DFT results

crystal  space group  functional  mass per unit volume [g/cm³]  mean nearest-neighbour distance [Å]  cell parameter a [Å]  lattice parameter b [Å]  unit-cell parameter c [Å]  β (conventional cell) [°]
Sb2TaVO8  Cm  r2SCAN meta-GGA  6.396  1.909  14.25  3.866  5.700  93.77